crystal & space group & functional & volume [Å³/atom] \\
\hline
Nb3C2N & Immm & PET-OMAD-S (machine-learned potential) & 10.9 \\
NpTe & Fm-3m & PET-OMat-S (machine-learned potential) & 30.2 \\